{"formula": "monoclinic HfAgAu4", "sg": "C2/m, no. 12", "xc": "DFT-r2SCAN", "minimum Au–Au interatomic distance [Å]": 2.84, "nearest-neighbour Ag–Au distance [Å]": 2.87, "nearest-neighbour Hf–Au distance [Å]": 2.89}
{"formula": "orthorhombic Ti3NbIn", "sg": "Cmcm, no. 63", "xc": "DFT-r2SCAN", "nearest-neighbour Ti–Nb distance [Å]": 2.69, "nearest-neighbour Ti–In distance [Å]": 2.91, "minimum Ti–Ti interatomic distance [Å]": 2.95}
{"formula": "Ba4PuCl10", "sg": "I4/m", "xc": "r2SCAN+rVV10", "nearest-neighbour Pu–Cl distance [Å]": 3.02, "nearest-neighbour Ba–Cl distance [Å]": 3.13}
{"formula": "monoclinic MnSbTe", "sg": "P21/c, no. 14", "xc": "r2SCAN+rVV10", "nearest-neighbour Mn–Sb distance [Å]": 2.79, "nearest-neighbour Mn–Te distance [Å]": 2.81}
{"formula": "RhPdPt", "sg": "Pmmn", "xc": "DFT-r2SCAN", "nearest-neighbour Rh–Pt distance [Å]": 2.68, "minimum Pd–Pd interatomic distance [Å]": 2.73}
{"formula": "Ni3Sn2As2", "sg": "R-3m", "xc": "DFT-r2SCAN", "nearest-neighbour Ni–As distance [Å]": 2.32, "nearest-neighbour Ni–Sn distance [Å]": 2.65}
{"formula": "triclinic RbHg2FeF8", "sg": "P-1, no. 2", "xc": "r2SCAN+U", "nearest-neighbour Fe–F distance [Å]": 1.90, "nearest-neighbour Hg–F distance [Å]": 2.09, "nearest-neighbour Rb–F distance [Å]": 2.73}
{"formula": "rhombohedral Mn2InPaO6", "sg": "R3, no. 146", "xc": "r2SCAN+U", "nearest-neighbour Mn–O distance [Å]": 2.10, "nearest-neighbour In–O distance [Å]": 2.15, "nearest-neighbour Pa–O distance [Å]": 2.17}
{"formula": "orthorhombic Na5PS4Cl2", "sg": "Amm2, no. 38", "xc": "DFT-r2SCAN", "nearest-neighbour P–S distance [Å]": 2.05, "nearest-neighbour Na–Cl distance [Å]": 2.63}
{"formula": "monoclinic Hf3Ni3PdAs4", "sg": "Pm, no. 6", "xc": "DFT-r2SCAN", "nearest-neighbour Ni–As distance [Å]": 2.35, "nearest-neighbour Pd–As distance [Å]": 2.52, "nearest-neighbour Hf–As distance [Å]": 2.59}
{"formula": "orthorhombic GdNi4Si", "sg": "Cmmm, no. 65", "xc": "DFT-r2SCAN", "nearest-neighbour Ni–Si distance [Å]": 2.35, "nearest-neighbour Gd–Ni distance [Å]": 2.78}
{"formula": "cubic Y2RuAg", "sg": "Fm-3m, no. 225", "xc": "DFT-r2SCAN", "nearest-neighbour Y–Ag distance [Å]": 3.03, "nearest-neighbour Y–Ru distance [Å]": 3.03}